compound; space group; system; theory; remark; result
a-InGaZnO4; -; O atom (bonded to 1 In, 1 Ga and 1 Zn at 1.79 to 2.07 Å), defect-free, melt-quenched sample 1; r²SCAN with semicore states; "such values missed their lab check; a learned potential made the glass"; quadrupole coupling C_Q of ¹⁷O 5.27 MHz
amorphous phase of In-Ga-Zn-O with 1:1:2 cation stoichiometry; -; "O atom (bonded to 1 Ga and 3 Zn; 3.84 Å from the defect) at interstitial H (charge -1; as H on metal; nearest metals Zn at 1.7 Å, Zn at 1.8 Å, Ga at 2.2 Å, Zn at 2.9 Å and Zn at 3.1 Å)"; HSE06 on r²SCAN geometries; "such values missed their lab check; a learned potential made the glass; usually not the lowest form at this charge; includes a lasting rearrangement of the glass"; quadrupole coupling C_Q of ¹⁷O 2.28 MHz
W; Im-3m; kink in the step along [001] on the (110) surface, unreconstructed, from the vicinal (10 5 -1) surface with kinks 7.9 Å apart and terraces 6.7 Å wide; r²SCAN+rVV10 on rescaled PBEsol geometries; "this method missed its lab check; negative in at least one functional, perhaps from numerical error or the kinks' interaction"; kink formation energy -68 meV
loss of one H atom from adsorbed CH3OH to the Mo(110) surface, leaving CH2OH* and H*, at a CH2CHCH2 precoverage of 2.7 per nm²; -; in-plane cell area 1.12 nm²; optB88-vdW//rev-vdW-DF2; the same calculation in rev-vdW-DF2 missed its lab check on clean surfaces' barriers; "activation barrier from the adsorbed reactant 0.91 eV; reverse activation barrier from the separately adsorbed products 1.21 eV; energy of the transition state less that on the clean surface, both relative to the gas 0.30 eV"
gas-phase dissociative ionization e⁻ + ScEtCl2 → ScCl2 + C2H5⁺ + 2 e⁻; -; -; CCSD(T)//ωB97X-D3(BJ); not checked against measurements; thermochemical threshold energy at 0 K 11.33 eV
LuOs2; P63/mmc; (11-20) top surface, current in that plane and perpendicular to [0001], single crystal with fully diffuse surfaces; r²SCAN + a Boltzmann size-effect model; "not checked against measurements; its bulk resistivity comes from a calculation that missed its lab check; the mean free path is too short for Boltzmann transport to be reliable"; "thin-film resistivity at 295 K (5 nm thick) 133 μΩ cm; thin-film resistivity at 295 K (10 nm thick) 125 μΩ cm; thin-film resistivity at 295 K (20 nm thick) 120 μΩ cm"
interstitial hydrogen in amorphous indium gallium zinc oxide (In:Ga:Zn = 2:1:1); -; N = 171 atoms, sample 8, E_F − E_CBM = 0, with respect to ½H2; DD-PBE0; "a learned potential made the glass; not checked against measurements; includes a lasting rearrangement of the glass"; formation energy at the most stable site (charge -1, as a hydroxyl beside two trapped electrons) -0.47 eV
the reaction Al(CH3)2Cl* → Al(CH3)2* + Cl* on Cu(111); -; -; optB88-vdW//rev-vdW-DF2; this method puts whole depositions too far uphill; reaction energy (each species adsorbed separately) 0.29 eV
H⁺ fragment ion production via e⁻ + Ge(O)H → GeO + H⁺ + 2e⁻ in the gas phase; -; -; B2GP-PLYP-D3(BJ)//ωB97X-D3(BJ); not checked against measurements; thermochemical threshold energy at 0 K 13.98 eV
Mo substituting for Si at the coincidence interface of tetragonal MoSi2(110) with β-Si3N4(0001); -; one antisite atom per 0.53 nm², matched at 3:1 surface cells, rotated by 29.9°, Si3N4 strained by 3.1% and 2.8%; GGA-PBEsol; "not checked against measurements; an idealized interface, with no sites tried inside the Si3N4"; segregation energy from a substitutional site in bulk MoSi2 (negative if bound) (most stable site) -3.57 eV
hexagonal Cu3Sn; P6_3/mmc, No. 194; -; r²SCAN + Boltzmann transport; this method missed its lab check; "phonon-limited resistivity at 673 K (along a) 17.6 μΩ cm; phonon-limited resistivity at 673 K (along c) 14.8 μΩ cm; phonon-limited resistivity at 673 K (averaged over directions) 16.5 μΩ cm"
face-centred cubic Al(111) contact with a 7-atomic-layer rocksalt-structure TaN(111) interlayer, Ta-terminated; -; written from the bottom layer up, lattice-matched with 16:13:16 surface cells, strains up to 0.5%, close-packed rows misoriented by 14° at the lower interface and 14° at the upper, upper lead in the same crystal orientation as the lower; r2SCAN meta-GGA; "an idealized interface; a lower structure may exist"; "interlayer spacing (between the lower Al and the TaN) 2.31 Å; shortest Al-N distance (between the lower Al and the TaN) 3.53 Å; shortest Al-Ta distance (between the lower Al and the TaN) 2.63 Å"
thermal ALD cycle Co2(CO)8 → purge → SiH4 → purge → H2 → purge for CoSi on the Co/Si-terminated (100) surface of CoSi; -; doses: 10 Pa for 2 s then 100 Pa for 10 s then 100 Pa for 10 s, with 5 s purges; a mean-field microkinetic model on rev-vdW-DF2 (worse than guessing on published processes); "this model missed its lab check; growth from the precursor alone may be false; the model has no sink for the precursor's carbon, so any that stays limits growth; self-limited growth, off the film's composition, with solid SiO2 favoured"; "net Co growth per cycle (100 °C) 1.9 atoms/nm²; net Si growth per cycle (100 °C) 3.8 atoms/nm²"
CH3CHCH2 adsorbed on Mo/Si-terminated tetragonal MoSi2(110); -; -; rev-vdW-DF2; this method missed its lab check; "adsorption energy (negative if bound) -1.23 eV; formation energy (against CH4(g) and H2(g)) 1.60 eV"
HfF4(100); -; reaction Hf* + 4 F* + 3 SiCl4(g) → Hf vacancy + HfFCl3(g) + 3 SiFCl3(g) at a top Hf atom (originally bonded to 6 F), 1.52 nm² cell; ωB97M-V//r²SCAN+rVV10; r2SCAN+rVV10 missed its lab check on which materials etch; overall reaction energy per atom removed 2.68 eV
bare TiN(100); -; "surface N atom (bonded to 5 Ti, and to Co of the adsorbate; 0.1 Å below the adsorbate-free surface's top heavy atom) beside intact adsorbed CoCp(CO)2, coverage 0.86 per nm²"; r²SCAN+rVV10; partly dissociated, with a bond stretched by over 18%; "shortest bond length N-Ti 2.07 Å; longest bond length N-Ti 2.18 Å; bond length N-Co (to the adsorbate) 1.93 Å"
the reactant complex of the gas-phase ligand exchange ZrCl4 + SiH3N(CH3)2 → Zr(N(CH3)2)Cl3 + SiH3Cl; -; singlet; ωB97X-D3(BJ); -; "Zr-Cl distance (bond that the reaction breaks) 2.36 Å; Zr-Cl Mayer bond order (bond that the reaction breaks) 0.99; Si-N distance (bond that the reaction breaks) 1.80 Å; Si-N Mayer bond order (bond that the reaction breaks) 0.83; Zr-N distance (bond that the reaction forms) 2.44 Å; Zr-N Mayer bond order (bond that the reaction forms) 0.32"
(21-32) twin boundary in WC-type WC; -; -; r2SCAN meta-GGA; not checked against measurements; "grain boundary energy 3.679 J/m²; excess volume per area 0.23 Å"
amorphous MoO3 slab with a surface OH density of 4.1 per nm², modeling the native oxide on molybdenum; -; "reaction O-[C6H11]* + HfCl4 → O-HfCl3* + [C6H11]Cl at a full inhibitor layer of 3-hexyne (bound by hexyne + H* → C6H11*; 2.7 per nm²), less one molecule per cell,, 1.46 nm² periodic slab, gas held at 10 Pa"; transition-state theory on r²SCAN+rVV10; "not checked against measurements; a structure isn't fully relaxed; from a constrained structure, not a true saddle; one patch of a glass that a learned potential made; with estimated vibrations"; "log10 of the prefactor of the reaction from the adsorbed state in s⁻¹ (250 °C) 13.1; log10 of the rate constant of the reaction from the adsorbed state in s⁻¹ (250 °C) -6.3"
aminated monoclinic HfO2(001), with 3.8 bridging NH2 and 3.8 bridging OH per nm²; -; etch step *Hf + *OH + HF(g) + NH3(g) → *Hf-F + H2O(g) + NH3(g) (HF turning OH into H2O, with NH3 as the proton's relay), 1.06 nm² cell; transition-state theory on RPBE//r²SCAN+rVV10; "not checked against measurements; the barrier may be largely the molecule's release from another site; the products lie above the transition state; the surface is metastable, as it has a lower form"; "log10 of the rate constant of crossing the barrier in s⁻¹ (from the adsorbed state, 25 °C) 4.5; log10 of the rate constant of crossing the barrier in s⁻¹ (from the adsorbed state, 250 °C) 8.0; log10 of the rate constant of crossing the barrier in s⁻¹ (from the adsorbed state, 600 °C) 9.8"
Si substituting for Mo at the coincidence interface of tetragonal MoSi2(110) with TiN(001); -; most stable site, 1.06 nm² per antisite atom, 6:12 coincidence of surface unit cells, 1.7° in-plane rotation, strain in TiN of 2.7% and -3.8%; r2SCAN meta-GGA; an idealized interface, with no sites tried inside the TiN; "shortest Si-Si distance from the antisite atom 2.46 Å; shortest Si-Mo distance from the antisite atom 2.75 Å; shortest Si-Ti distance from the antisite atom 2.84 Å; shortest Si-N distance from the antisite atom 3.19 Å; Bader charge of the Si antisite atom -0.30 e; Voronoi volume of the Si antisite atom 15.6 Å³"
amorphous SiO2 of ordinary density, built by bond switching; -; one Ne atom, at one cell's bottleneck, in a ring of 7 Si and 7 O atoms, centred 2.23 Å from the nearest atom of the undisturbed glass, closest contact Ne to O 2.44 Å; PBE0-D3(BJ) on r²SCAN+rVV10 geometries; "the same calculation in r2SCAN+rVV10 missed its lab check on average over such films; the glass is a bond-switching model"; "barrier to permeation (highest point of the easiest path through the glass, relative to the free gas) 0.41 eV; barrier to diffusion (highest point of the easiest path through the glass, relative to the lowest site) 0.50 eV"
aqueous cleavage of the Si-O bond of Si(OH)2F-OSiH3 (a cluster model of SiO2) by water (helped by NH4⁺); -; associative attack at 1 molar etchant, with 3 more water molecules included explicitly; r²SCAN-D4/SMD//B3LYP-D4; this method missed its lab check; "Gibbs energy of the reactant complex relative to the separated reactants (25 °C) 8.6 kJ/mol; Gibbs energy of the first transition state relative to the separated reactants (Si-O forms, 25 °C) 46.7 kJ/mol; Gibbs energy of the first intermediate relative to the separated reactants (adduct, 25 °C) 35.3 kJ/mol; Gibbs energy of the second intermediate relative to the separated reactants (adduct, 25 °C) 45.9 kJ/mol; Gibbs energy of the third intermediate relative to the separated reactants (adduct, 25 °C) 47.3 kJ/mol; Gibbs energy of the fourth transition state relative to the separated reactants (Si-O breaks, 25 °C) 54.6 kJ/mol"
gaseous BF3(NHMe2)⁺; -; doublet, in loosely held pieces, cation of: (dimethylamine)trifluoroboron; ωB97X-D3(BJ); -; "Hirshfeld charge on the B atom 0.46 e; least positive Hirshfeld charge on one F atom -0.14 e; most positive Hirshfeld charge on one F atom -0.12 e; Hirshfeld spin population on the B atom 0.00; Hirshfeld spin population on each F atom 0.00"
organosilicate glass (SiCOH) in porous form (methyl:Si = 2:3, cell formula Si27C18O45H54); -; reaction Si-O + HBr → Si-Br + H-O of one molecule with one Si-O bond, for one representative 1.61 Å Si–O bond, attacked Si coordinated by 4 O, leaving O by 2 Si, Si–O–Si angle 143°; PBE0-D3(BJ) on r²SCAN+rVV10 geometries; the glass is a bond-switching model; "theoretical gap of the cell at Γ (before the molecule comes) 7.70 eV; theoretical gap of the cell at Γ (with the molecule beside it, before it reacts) 7.52 eV; theoretical gap of the cell at Γ (in the product) 7.56 eV"
the reaction COH* → CO* + H* on Ni-terminated δ-Ni2Si(100) (axes b < a < c); -; -; harmonic transition-state theory on r²SCAN+rVV10//rev-vdW-DF2; the same calculation in rev-vdW-DF2 missed its lab check on barriers; "log10 of the forward rate constant in s⁻¹ (200 °C) 8.1; log10 of the forward rate constant in s⁻¹ (300 °C) 9.0; log10 of the forward rate constant in s⁻¹ (400 °C) 9.6; log10 of the backward rate constant in s⁻¹ (300 °C, per site at unit coverages) -6.8"
amorphous phase of In-Ga-Zn-O with 10:1:1 cation stoichiometry; -; O atom (bonded to 3 In at 2.04 to 2.10 Å) (the higher in coupling of 2 such), defect-free, melt-quenched sample 4; r2SCAN meta-GGA; "such values missed their lab check; a learned potential made the glass"; "quadrupole coupling C_Q of ¹⁷O 6.56 MHz; field-gradient asymmetry η 0.41"
BaTiO3(001) thin-film capacitor (polar tetragonal P4mm phase) with Ir-terminated IrAl(001) electrodes at zero bias (short circuit); -; 16 cation planes thick, ending in TiO2 below and BaO above, CsCl-type IrAl strained to fit the film, abrupt single-domain model, polarized toward the top interface; r²SCAN+rVV10; not checked against measurements; mean out-of-plane polar cation-anion offset in the bulk 0.14 Å
substitutional W at a lattice site 4.6 Å below the stepped Ir(211) surface; -; -; RPBE on rescaled rev-vdW-DF2 geometries; the same calculation in rev-vdW-DF2 missed its lab check on pure metals; substitution energy (W taken from solid W, Ir returned to solid Ir) -1.05 eV
4H-silicon carbide; P6_3mc, No. 186; v_C-B_Si associate, 4H polytype, charge 0, spin 1/2, on the hexagonal site of C and the quasi-cubic site of Si, about Cs symmetry, nucleus: Si with 4 C at 1.88 Å, 3.04 Å from the atom with the most spin, mean of 2 alike; PBEsol on HSE06 geometries; the isotropic part lacks core polarization; "isotropic ²⁹Si hyperfine coupling a -25.2 MHz; axial ²⁹Si hyperfine coupling b (A∥ = a + 2b) -1.97 MHz"
Si-terminated C54-TiSi2(111) with one Ti atom 1.8 Å below the surface replaced by Rh; -; c > b > a cell setting; rev-vdW-DF2; "this method missed its lab check on pure metals; the clean surface is partly reconstructed"; "substitution energy (Rh taken from solid Rh, Ti returned to solid Ti) 0.61 eV; segregation energy (from the like site 4.7 Å deep, negative if this site is favored) -0.21 eV"
an isolated pair of neutral Li and O atoms; -; lowest electronic state found; scalar-relativistic r²SCAN; -; "highest occupied orbital energy (1.2 Å apart) -6.17 eV; highest occupied orbital energy (1.3 Å apart) -5.82 eV"